Simulation summary

CH2CC* + O* → CHCC* + OH* on Ru(10-15) | RPBE//rev-vdW-DF2 (remark: a much lower path may exist) | ΔE‡ from the separately adsorbed reactants 2.07 eV
the reaction Mo(acac)3* + O* → Mo(CH3C(O)CC(CH3)O)(acac)2* + OH* on Mo(110), acac: acetylacetonate | r²SCAN+rVV10//rev-vdW-DF2 (remark: the same calculation in rev-vdW-DF2 missed its lab check; the barrier may be too low, as DFT didn't follow the whole path) | ΔE‡ from the separately adsorbed reactants 1.79 eV